Computed values

compound & space group & system & method & remark & result & experimental value \\
\hline
monoclinic Rb4AuI2Cl & P2/m & - & PBEsol+D3 & - & mean atomic volume 42.4 Å3/atom & - \\
monoclinic P2Se & P2_1/m & - & rVV10 & - & compression modulus 28 GPa & - \\
D019 WCo3 & - & -3% biaxial strain in the (0001) plane & HSEsol & - & DOS near EF (about ±0.2 eV) 0.186 states/eV per atom; spin polarization near EF -16.21 %; largest single-site spin moment (m_max) 1.066 Bohr magnetons & - \\
hexagonal Zr6PtSb2 & P-62m & +1.2% biaxial strain in the (11-20) plane & DFT (PBEsol) & - & DOS near EF (about ±0.2 eV) 0.721 states/eV per atom; strain energy 3.944 meV per atom; mean in-plane normal stress in the tension-positive convention 2.396 GPa & - \\
trigonal ZrMo3Se2Te6 & P3m1 & - & TPSS & doubtful: it includes the strain energy of another functional's geometry & formation energy from the elements -0.47 eV/atom & - \\
monoclinic PtNbSe4 & P2/m & - & MS0 & - & DOS near EF (about ±0.2 eV) 0.545 states/eV per atom & - \\
cubic Ti3Ag & Pm-3n & -1% biaxial strain in the (001) plane & WC & - & DOS near EF (about ±0.2 eV) 1.233 states/eV per atom & - \\
monoclinic Y2H2SeS3 & Pm & +0.75% uniaxial strain along [010] & r2SCAN+D3(BJ) & doubtful: the cell may not be fully relaxed; without LO-TO splitting & top zone-centre optical mode 2643 1/cm & - \\
tetragonal SrZn2GaSi & I4mm & +2.4% uniaxial strain along [100] & HSE06 hybrid DFT & - & mean atomic volume 20.2 Å3/atom & - \\
monoclinic Sb6S3Se2Te4 & Cm & at 3 GPa & optB88-vdW & doubtful: so small a gap may close between the k-points & calculated VBM–CBM gap 0.07 eV & - \\
trigonal W4Ti2C3Si3 & P3m1 & - & HSE06 hybrid DFT & - & DOS near EF (about ±0.4 eV) 0.366 states/eV per atom & - \\
rhombohedral Y2N & R-3m & - & vdW-DF-cx & - & DOS near EF (about ±0.2 eV) 1.045 states/eV per atom & - \\
hexagonal Sc2AsSe & P6_3/mmc & - & MN15-L & - & calculated VBM–CBM gap 0.00 eV & - \\
Sr6SiO8 & Fm-3m & - & DFT (PBEsol) & - & minimum optical phonon frequency ω_min at the Γ point (imaginary modes negative) 64.16 1/cm; orientationally averaged electronic relative permittivity εr,∞ 3.671; n_avg (long-wavelength limit, mean over directions) 1.916; refractive index difference ne − no 0.000 & - \\
CrAs2 & C2/m & +4.5% uniaxial strain along [001], other dimensions held & r2SCAN meta-GGA & without LO-TO splitting & top zone-centre optical mode 338 1/cm & - \\
orthorhombic Cs2Ag2Si3C & Pmm2 & - & r2SCAN meta-GGA & - & me* 0.47 m_e & - \\
hexagonal ordered LiSrP0.5Sb0.5 & P-6m2 & - & DFT (PBEsol) & without LO-TO splitting & top zone-centre optical mode 435 1/cm & - \\
trigonal Ti3MoAl2C2 & P3m1 & - & PET-OMat-S (machine-learned potential) & - & C44 115.4 GPa; Poisson's ratio (Voigt–Reuss–Hill average) 0.195; longitudinal acoustic velocity (polycrystalline average) 7.881 km s⁻¹; polycrystalline shear wave velocity 4.850 km s⁻¹; θD from elastic constants 665.3 K & - \\
beta-MoB & - & +3.6% biaxial strain in the (100) plane & vdW-DF3-opt2 & without LO-TO splitting & top zone-centre optical mode 600 1/cm & - \\
triclinic ordered CuGa0.5Al0.5SeS & P1 & - & r2SCAN meta-GGA & - & mean atomic volume 20.0 Å3/atom & - \\
rhombohedral SnSb2S2Te2 & R3m & +1.6% uniaxial strain along [1-100] & r2SCAN+rVV10 & - & length of lattice vector c 39.69 Å; D_calc 5.683 g cm⁻³; average nearest-neighbor distance 2.826 Å; shortest Sn–neighbor distance in the first coordination shell 2.919 Å; longest Sn bond length in the first coordination shell 3.278 Å; mean lateral strain ε_lat -0.508 % & - \\
rhombohedral Y2In2GaN5 & R-3m & -0.75% biaxial strain in the (10-10) plane & DFT (PBEsol) & - & strain energy 1.274 meV per atom; mean in-plane normal stress in the tension-positive convention -2.233 GPa & - \\
zinc-blende GaN & F-43m & +3% shear strain between [110] and [001] & MGGAC & - & calculated Eg (direct) 2.342 eV & unstrained GaN (zincblende, F-43m): band gap 3.23 eV (298 K) \\
YZn2Si & Amm2 & - & DFT (PBEsol) & - & formation energy from the elements -0.43 eV/atom & - \\
NaCl-type BaO & - & - & RPA@r2SCAN & - & formation energy from the elements -2.81 eV/atom & formation enthalpy -554 kJ/mol (298 K) \\
trigonal ScTlGeI6 & P312 & - & PET-MAD-S 1.6 (machine-learned potential) & - & compression modulus 11 GPa & - \\
hexagonal LiSrAs & P6_3/mmc & - & SevenNet-l3i5+D3(BJ) (machine-learned potential) & without LO-TO splitting & top zone-centre optical mode 375 1/cm & - \\
Y6Al2O & Fm-3m & - & PET-OMAD-S (machine-learned potential) & - & GH 40.05 GPa; Hill-averaged Young's modulus 99.30 GPa; C11 105.1 GPa; C12 42.78 GPa; C44 47.38 GPa; Poisson's ratio (Voigt–Reuss–Hill average) 0.240 & - \\
rhombohedral ordered In0.2Ga0.4Al0.4N & R3m & - & DFT (PBEsol) & - & calculated Eg (direct) 0.880 eV & - \\
tetragonal YCo2Ge2 & I4/mmm & -1.5% biaxial strain in the (001) plane & DFT (PBEsol) & - & DOS near EF (about ±0.2 eV) 0.536 states/eV per atom; strain energy 4.608 meV per atom; mean in-plane normal stress in the tension-positive convention -3.614 GPa & - \\
SrMgZnAl2 & Imm2 & - & DFT (PBEsol) & - & compression modulus 51 GPa & - \\
tetragonal Ga4CN2O & I-42m & on the lattice of Al4CN2O & r2SCAN+D4 & without LO-TO splitting & top zone-centre optical mode 866 1/cm & - \\